| Formula | Symmetry | Case | Theory | Remark | Result |
|---|---|---|---|---|---|
| single W adatom on Mg-substituted Al(111) (Mg in 1/4 of the top layer) | - | - | transition-state theory on PBEsol | not checked against measurements; the adatom is metastable, as it's lower once it enters or rearranges the surface; functionals disagree on its spin; the added element's arrangement is assumed; the prefactor is assumed, and may be tenfold off | rate per path of exchange with a surface atom (25 °C) 1.7e+09 s⁻¹; rate per path of exchange with a surface atom (100 °C) 1.1e+10 s⁻¹; rate per path of exchange with a surface atom (250 °C) 1e+11 s⁻¹; rate per path of exchange with a surface atom (400 °C) 3.7e+11 s⁻¹ |
| reaction Ru(CH2CHCHCH2)(PhEt)* → Ru(cyclo[C(CHCH3)CHCHCHCHCH])(CH2CHCHCH2)* + H* on Ru(0001) precovered with 3.8 NH per nm² | - | 1.59 nm² cell, PhEt: ethylbenzene | harmonic transition-state theory on r2SCAN+rVV10//rev-vdW-DF2 | the same calculation in rev-vdW-DF2 missed its lab check on clean surfaces' barriers; a bond is so stretched that an adsorbate may be little more than its pieces; may be too fast, as any rise to the separated fragments isn't counted | log10 of the forward rate constant in s⁻¹ (200 °C) 9.7; log10 of the forward rate constant in s⁻¹ (300 °C) 10.1; log10 of the forward rate constant in s⁻¹ (400 °C) 10.4 |
| SiO2(101) surface (α-cristobalite) bearing 4.9 OH/nm² as single silanols | - | reaction O-Ta(NMe2)4* + O3 → O-Ta(NMe2)3(NMeCH2-OOOH)* (oxidant's insertion; following O-H* + Ta(NMe2)5 → O-Ta(NMe2)4* + HNMe2; the grafted Ta is bonded to one O of the surface), slab model with a 1.63 nm² lateral cell | ωB97M-V//r2SCAN+rVV10 | not checked against measurements | reaction energy (from the separated reactants to the product) -2.59 eV |
| bare monoclinic HfO2(001) | - | surface Hf atom (bonded to 6 O; 0.8 Å below the adsorbate-free surface's top heavy atom) beside intact adsorbed HCOOH, coverage 0.95 per nm² | PBEsol ΔSCF on r2SCAN+rVV10 geometries | its lab check passed, but had no case like this; the surface is metastable, as it has a lower form; at best metastable, as a reacted form is lower; a bond of the surface opens; less sure for a transition metal in a compound | core-level Hf 4f7/2 binding-energy shift (relative to the substrate's own line) 0.19 eV |
| reaction AlH(CH3)2* → Al(CH3)2* + H* on Al-terminated γ-TiAl(110) precovered with 7.3 I per nm² | - | slab area 1.37 × 10⁻¹⁴ cm² per cell | RPBE//rev-vdW-DF2 | this method puts whole depositions too far uphill; the surface itself rearranges; the layer rearranges into a lower form than its reference; an adsorbed state may be short-lived; the layer has a lower arrangement that the search missed; the search may have missed a lower arrangement of the layer; may include a further rebuilding of the surface | reaction energy (each species adsorbed separately) -0.90 eV |
| a-GeSe | - | reaction Ge-Se + H2O → Ge-OH + H-Se of one molecule with one Ge-Se bond, at one Ge–Se bond (2.43 Å) chosen for its low-lying transition state, where the attacked Ge has 2 Se and 2 Ge neighbors and the leaving Se has 2 Ge neighbors and a bond angle of 94° | r2SCAN on r2SCAN+rVV10 geometries | not checked against measurements; a learned potential made the glass | energy of the molecule beside the bond before it reacts (relative to the free gas and the empty glass) -0.05 eV |
| solute Mg atom at the [1-10] symmetric tilt CSL boundary Σ27(115) in fcc Cu | - | area per solute atom of 1.00 nm² | r2SCAN | not checked against measurements | free-surface segregation energy from a substitutional site in bulk Cu (negative if bound) (solute at its most stable site on either fracture surface) -0.83 eV |
| gaseous PtCl2(tmeda) | - | name: dichloro(tetramethylethylenediamine)platinum | ωB97M-V//ωB97X-D3(BJ) | - | Pt 5d share of the orbital emptied by vertical ionization 56 %; Cl 3p share of the orbital emptied by vertical ionization 42 %; root-mean-square radius of the orbital emptied by vertical ionization 1.8 Å |
| β-gallium sesquioxide | - | pair made of a Sn atom occupying a Ga lattice site and a Zn atom occupying a Ga lattice site (Sn_Ga–Zn_Ga), charge +1, spin 1/2, on the Ga site with 4 O at a mean 1.84 Å and the Ga site with 6 O at a mean 2.00 Å, about Cs symmetry, nucleus: Zn with 4 O at 1.87 to 2.02 Å, part of the defect, 2.02 Å from the atom with the most spin | HSE06 | - | quadrupole coupling eQVzz/h of ⁶⁷Zn 28.4 MHz; field-gradient asymmetry η 0.76; net spin on the atom (in its Voronoi cell) 0.016 electrons; net s spin on the atom (in its PAW sphere) -0.005 electrons; net p spin on the atom (in its PAW sphere) -0.004 electrons; net d spin on the atom (in its PAW sphere) 0.025 electrons |
| InAl7N8 | Cm | Pd on In's site, an ordered alloy | DD-RSH-CAM | a charge may not be stable | lowest stable charge -3 e |
| diffusion of the Si self-interstitial along the coincidence interface of Si-terminated CoSi2(111) with Ru(0001) | - | 7:13 surface cells in registry, relative rotation 5.2°, ruthenium strained by 2% and 2% | PBEsol | the same calculation in r2SCAN missed its lab check; an idealized interface; metastable, as the host can rebuild around the defect; the defect's lowest form includes an antisite, and might come apart | segregation energy from the same defect in bulk CoSi2 (negative if bound) -1.46 eV |
| amorphous InGaZnO4 | - | Ga atom (neighbours O at 1.86, 1.87, 1.91 and 2.19 Å; H at 1.66 Å; nearest metal Zn at 3.03 Å; 1.66 Å from the defect) at an O vacancy holding one H (charge -1; as H on metal; the missing O was bonded to 2 In and 1 Zn; nearest metals In at 1.8 Å, In at 1.9 Å, Zn at 2.2 Å, Ga at 2.8 Å and Ga at 3.0 Å) | r2SCAN | not checked against measurements; a learned potential made the glass; the structure isn't a minimum in HSE06; it may ionize in a larger cell; metals trap two of the electrons, and in HSE06 such forms are almost never as stable as charge +1; without the cell's charged background, about 0.2 eV higher per unit of positive charge; with the core hole its sign may differ | initial-state Ga 1s binding-energy shift (relative to its element's mean in the defect-free film) 0.14 eV; initial-state Ga 1s binding-energy shift (relative to the same atom without the defect) -0.42 eV |
| Si–N bond cleavage in Si(CH3)(NH2)2-NHSiH3 (SiCN cluster model) by two HF molecules in aqueous solution | - | 3 extra explicit H2O, [preassociated etchant] = 1 M, associative mechanism | ωB97M-V/C-PCM//B3LYP-D4 | this method missed its lab check; the change with temperature is unreliable; probably overstates the barrier, as another protonated group would leave first; ωB97M-V's Si-N barriers are far below those from measured etch rates | log10 of the Eyring rate per bond in s⁻¹ (80 °C, 1 mol/L of preassociated etchant) 6.8 |
| gas-phase reaction RuHCl(CO)3 + H2 → RuH2(CO)3 + HCl | - | - | collision-limit rate theory on ωB97M-V//ωB97X-D3(BJ) | this method missed its lab check on rates; no saddle was found, and the real rate may be far lower | log10 of an upper bound on the reaction probability per collision (100 °C, high-pressure limit) -10.3; log10 of an upper bound on the reaction probability per collision (200 °C, high-pressure limit) -7.9; log10 of an upper bound on the reaction probability per collision (300 °C, high-pressure limit) -6.4; log10 of an upper bound on the reaction probability per collision (400 °C, high-pressure limit) -5.4 |
| Si–H bond-breaking reaction of SiH(SiH3)(OH)–H, a cluster model for Si, with F⁻(aq) | - | extra explicit waters: 3, etchant: 1 M, mechanism: associative | r2SCAN-D4/SMD//B3LYP-D4 | this method missed its lab check | Gibbs energy of the reactant complex relative to the separated reactants (25 °C) 14.6 kJ/mol; Gibbs energy of the intermediate relative to the separated reactants (adduct, 25 °C) 30.9 kJ/mol; Gibbs energy of the second transition state relative to the separated reactants (Si-H breaks and 2 H transfers, 25 °C) 61.7 kJ/mol; Gibbs energy of the product complex relative to the separated reactants (25 °C) -53.8 kJ/mol |
| cyclo-CCCHCH(O)CH adsorbed on Rh(100) | - | - | r2SCAN+rVV10//rev-vdW-DF2 | the same calculation in rev-vdW-DF2 missed its lab check | formation energy (against H2O(g), CH4(g) and H2(g)) 6.32 eV |
| gaseous In(CH2tBu)Cl2 | - | name: dichloro(neopentyl)indium | G0W0@ωB97X-D3(BJ)//ωB97X-D3(BJ) | not checked against measurements | binding energy of occupied level 8 (counted from the highest, with levels of like energy grouped) 14.0 eV; binding energy of occupied level 9 (counted from the highest, with levels of like energy grouped) 14.5 eV; binding energy of occupied level 10 (counted from the highest, with levels of like energy grouped) 14.7 eV; binding energy of occupied level 11 (counted from the highest, with levels of like energy grouped) 15.9 eV; binding energy of occupied level 12 (counted from the highest, with levels of like energy grouped) 18.4 eV; binding energy of occupied level 13 (counted from the highest, with levels of like energy grouped) 22.1 eV |
| cation-codoped polar orthorhombic ZrO2 containing Ba (6.25% of cation sites) and Nb (12.5% of cation sites) | - | zero stress, single Zr26Nb4Ba2O64 SQS, homogeneous polarization switching via the tetragonal phase | LDA | the same calculation in r2SCAN+rVV10 missed its lab check; real films switch at far lower fields | intrinsic coercive field from the path's steepest slope (forward) 11.3 MV/cm; intrinsic coercive field from the path's steepest slope (backward) 11.4 MV/cm |
| reaction ZrCl4(a) + H(a) → ZrCl3(a) + HCl(a) on Al-terminated (110) D0₂₃-ZrAl3 | - | - | harmonic transition-state theory on r2SCAN+rVV10//rev-vdW-DF2 | the same calculation in rev-vdW-DF2 missed its lab check on barriers | log10 of the forward rate constant in s⁻¹ (200 °C, per site at unit coverages) -13.7; log10 of the forward rate constant in s⁻¹ (300 °C, per site at unit coverages) -8.7; log10 of the forward rate constant in s⁻¹ (400 °C, per site at unit coverages) -5.2; log10 of the backward rate constant in s⁻¹ (300 °C, per site at unit coverages) 11.2 |
| tetragonal rutile tin(IV) oxide | - | pair made of a N atom occupying an O lattice site and a N atom occupying an O lattice site (N_O–N_O), charge +1, spin 1/2, about C1 symmetry, nucleus: N with 1 N at 1.42 Å and 3 Sn at 2.14 to 2.23 Å, part of the defect, 1.42 Å from the atom with the most spin | r2SCAN on HSE06 geometries | this charge is never the stable one; the sign means little, as η is near 1 | quadrupole coupling eQVzz/h of ¹⁴N 4.10 MHz |
| cubic Y2O3 | Ia-3 | Ca on Y's site next to a vacancy of O, charge -1, on the Y site with 6 O at 2.28 Å, atom: O with 3 Y at 2.21 to 2.30 Å and 1 Ca at 2.37 Å, 2.4 Å from the defect | HSE06 ΔSCF on r2SCAN geometries | such values missed their lab check | core-level O 1s binding-energy shift (relative to the perfect crystal) -0.65 eV |
| hydrogen interstitial defect in a-In-Ti-O, In/Ti = 5/1 | - | site-averaged, E_F at the CBM, relative to ½H2 | HSE06 | a learned potential made the glass; not checked against measurements; single trapped electrons weren't searched, and may be lower in hybrids | formation energy (charge +1) -0.72 eV; formation energy (charge -1, counting only the hydride at -1) 1.10 eV |
| corundum (aluminum(III) oxide) | - | Ir at an interstitial site (Ir_i), charge 0, spin 1/2, about C1 symmetry, nucleus: Ir with 5 O at 2.01 to 2.48 Å and 1 Al at 2.18 Å, part of the defect and with the most spin | DD-PBE0 on HSE06 geometries | transition-metal guests' couplings missed their lab check; this charge is never the stable one; the orbital term is left out, and may be large; the isotropic part lacks core polarization | axial ¹⁹³Ir hyperfine coupling b (A∥ = a + 2b) -24.7 MHz |
| gaseous CoH(cod)⁺ | - | doublet, rearranged, cation of: (1,5-cyclooctadiene)hydridocobalt | ωB97M-V//ωB97X-D3(BJ) | a ground state's spin is unsure; spin-contaminated | electronic energy of the quartet relative to the doublet 0.01 eV |